monoclinic hafnium dioxide, (Y_Hf–N_O) defect complex, charge +3, spin 1/2, on the O site with 3 Hf at a mean 2.08 Å, about C1 symmetry, nucleus: O with 1 N at 1.34 Å, 2 Hf at 2.20 to 2.49 Å and 1 Y at 2.30 Å, 1.34 Å from the atom with the most spin; DD-PBE0 on HSE06 geometries; ¹⁷O hyperfine coupling (Axx + Ayy + Azz)/3: -16.9 MHz; ¹⁷O anisotropic hfi parameter (A∥ − a)/2: -30.0 MHz; eQV_zz/h at the ¹⁷O nucleus: -11.7 MHz; integrated spin magnetization in the atom's Voronoi volume: 0.160 electrons
ordered Hf₀.₅Zr₀.₅O₂ in Pc, point defect Pt_Hf, polar orthorhombic phase, Hf and Zr in alternate (001) planes, charge -3, spin 1/2, about C1 symmetry, nucleus: O with 2 Zr at 2.08 to 2.13 Å and 1 Hf at 2.14 Å, 2.71 Å from the atom with the most spin; DD-PBE0 on HSE06 geometries (remark: this charge is never the stable one); ¹⁷O hyperfine coupling (Axx + Ayy + Azz)/3: -9.03 MHz; ¹⁷O anisotropic hfi parameter (A∥ − a)/2: -1.28 MHz; eQV_zz/h at the ¹⁷O nucleus: -1.37 MHz; integrated spin magnetization in the atom's Voronoi volume: 0.012 electrons
InGaZnO₄ (IGZO) in P2/m, (Zn_Ga–W_In) defect complex, Ga and Zn ordered in rows, charge 0, spin 1, on the In site with 6 O at a mean 2.19 Å, about Cs symmetry, nucleus: O with 1 Zn at 2.02 Å, 1 W at 2.03 Å and 2 In at 2.21 to 2.23 Å, 2.03 Å from the atom with the most spin, mean of 2 alike; r²SCAN on HSE06 geometries (remark: sensitive to the k-mesh; in a test radical the isotropic part was over 25% off the all-electron value); ¹⁷O hyperfine coupling (Axx + Ayy + Azz)/3: -6.07 MHz; ¹⁷O anisotropic hfi parameter (A∥ − a)/2: -2.28 MHz
monoclinic ZrO2 in P21/c, Nb on Zr's site next to a vacancy of O, charge -1, spin 1, on the O site with 4 Zr at a mean 2.21 Å, about C1 symmetry, nucleus: O with 2 Zr at 2.01 to 2.09 Å and 1 Nb at 2.14 Å, 2.14 Å from the atom with the most spin; DD-PBE0 on HSE06 geometries; ¹⁷O hyperfine coupling (Axx + Ayy + Azz)/3: 2.45 MHz; ¹⁷O anisotropic hfi parameter (A∥ − a)/2: -1.50 MHz; eQV_zz/h at the ¹⁷O nucleus: -1.35 MHz; integrated spin magnetization in the atom's Voronoi volume: 0.071 electrons
alpha-aluminium oxide in R-3c, point defect Rh_Al, charge -3, spin 1/2, about C1 symmetry, nucleus: O with 3 Al at 1.77 to 1.87 Å and 1 Rh at 2.06 Å, 2.06 Å from the atom with the most spin; HSE06 hybrid DFT (remark: this charge is never the stable one); ¹⁷O hyperfine coupling (Axx + Ayy + Azz)/3: -2.65 MHz; ¹⁷O anisotropic hfi parameter (A∥ − a)/2: -4.29 MHz; eQV_zz/h at the ¹⁷O nucleus: -1.72 MHz; asymmetry of the EFG tensor: 0.32; integrated spin magnetization in the atom's Voronoi volume: 0.026 electrons; atomic p spin population ρp (PAW sphere): 0.010 electrons
α-quartz silicon dioxide in P3₂21, (Naᵢ–Ge_Si) defect complex, charge 0, spin 1/2, about C1 symmetry, nucleus: O with 1 Si at 1.60 Å, 1 Ge at 1.85 Å and 1 Na at 2.19 Å, 1.85 Å from the atom with the most spin; PBEsol on HSE06 geometries (remark: this charge is never the stable one); ¹⁷O hyperfine coupling (Axx + Ayy + Azz)/3: -35.8 MHz; ¹⁷O anisotropic hfi parameter (A∥ − a)/2: -5.06 MHz; eQV_zz/h at the ¹⁷O nucleus: -5.78 MHz; integrated spin magnetization in the atom's Voronoi volume: 0.034 electrons
rutile germanium oxide, (V_Ge–Si_Ge) defect complex, charge -2, spin 1, about C1 symmetry, nucleus: O with 3 Ge at 1.86 to 1.93 Å, 2.56 Å from the atom with the most spin; r²SCAN on HSE06 geometries (remark: in a test radical the isotropic part was over 25% off the all-electron value); ¹⁷O hyperfine coupling (Axx + Ayy + Azz)/3: -2.56 MHz; ¹⁷O anisotropic hfi parameter (A∥ − a)/2: -2.70 MHz
β-gallia in C2/m, (Oᵢ–Zr_Ga) defect complex, charge 0, spin 1/2, on the Ga site with 6 O at a mean 2.00 Å, about C1 symmetry, nucleus: O with 3 Ga at 1.81 to 1.97 Å, 4.41 Å from the atom with the most spin; PBEsol on HSE06 geometries (remark: this charge is never the stable one); ¹⁷O hyperfine coupling (Axx + Ayy + Azz)/3: -16.2 MHz; ¹⁷O anisotropic hfi parameter (A∥ − a)/2: -6.58 MHz; eQV_zz/h at the ¹⁷O nucleus: 6.23 MHz; integrated spin magnetization in the atom's Voronoi volume: 0.039 electrons
tetragonal rutile stannic oxide, point defect Ag_Sn, charge 0, spin 1/2, about C2h symmetry, nucleus: O with 1 Ag at 2.02 Å and 2 Sn at 2.08 Å, 2.02 Å from the atom with the most spin, mean of 2 alike; r²SCAN on HSE06 geometries (remark: in a test radical the isotropic part was over 25% off the all-electron value); ¹⁷O hyperfine coupling (Axx + Ayy + Azz)/3: -21.5 MHz; ¹⁷O anisotropic hfi parameter (A∥ − a)/2: -5.55 MHz
ZnO (zinc(II) oxide), (Ga_Zn–Cu_Zn) defect complex, charge +1, spin 1/2, about C1 symmetry, nucleus: O with 4 Zn at 1.97 to 1.98 Å, 4.97 Å from the atom with the most spin; PBEsol on HSE06 geometries; ¹⁷O hyperfine coupling (Axx + Ayy + Azz)/3: -1.95 MHz; ¹⁷O anisotropic hfi parameter (A∥ − a)/2: -1.66 MHz; eQV_zz/h at the ¹⁷O nucleus: -0.55 MHz; integrated spin magnetization in the atom's Voronoi volume: 0.010 electrons
HfSiO₄ (hafnium orthosilicate) in I4₁/amd, (La_Hf–Al_Si) defect complex, charge -1, spin 1/2, about C1 symmetry, nucleus: O with 1 Si at 1.64 Å and 2 Hf at 2.14 to 2.28 Å, 2.37 Å from the atom with the most spin; HSE06 hybrid DFT; ¹⁷O hyperfine coupling (Axx + Ayy + Azz)/3: -33.2 MHz; ¹⁷O anisotropic hfi parameter (A∥ − a)/2: -26.4 MHz; eQV_zz/h at the ¹⁷O nucleus: 2.45 MHz; asymmetry of the EFG tensor: 0.56; integrated spin magnetization in the atom's Voronoi volume: 0.151 electrons; atomic s spin population ρs (PAW sphere): 0.005 electrons
MgO (magnesia), point defect S_O, charge +1, spin 1/2, about D2h symmetry, nucleus: O with 6 Mg at 2.11 to 2.18 Å, 2.92 Å from the atom with the most spin, mean of 2 alike; PBEsol on HSE06 geometries; ¹⁷O hyperfine coupling (Axx + Ayy + Azz)/3: -10.6 MHz; ¹⁷O anisotropic hfi parameter (A∥ − a)/2: -19.1 MHz; eQV_zz/h at the ¹⁷O nucleus: -1.83 MHz; integrated spin magnetization in the atom's Voronoi volume: 0.123 electrons
rutile titania in P4₂/mnm, point defect Y_Ti, charge 0, spin 1/2, about C1 symmetry, nucleus: O with 3 Ti at 1.92 to 2.05 Å, 2.75 Å from the atom with the most spin; r²SCAN on HSE06 geometries (remark: in a test radical the isotropic part was over 25% off the all-electron value); ¹⁷O hyperfine coupling (Axx + Ayy + Azz)/3: -6.25 MHz; ¹⁷O anisotropic hfi parameter (A∥ − a)/2: -5.50 MHz
c-indium sesquioxide, (Zn_In–N_O) defect complex, charge +1, spin 1/2, on the In site with 6 O at a mean 2.19 Å, about C1 symmetry, nucleus: O with 1 Zn at 2.02 Å and 3 In at 2.13 to 2.24 Å, 3.16 Å from the atom with the most spin; HSE06 hybrid DFT; ¹⁷O hyperfine coupling (Axx + Ayy + Azz)/3: -9.56 MHz; ¹⁷O anisotropic hfi parameter (A∥ − a)/2: -3.63 MHz; eQV_zz/h at the ¹⁷O nucleus: -2.12 MHz; asymmetry of the EFG tensor: 0.53; integrated spin magnetization in the atom's Voronoi volume: 0.020 electrons; atomic s spin population ρs (PAW sphere): 0.001 electrons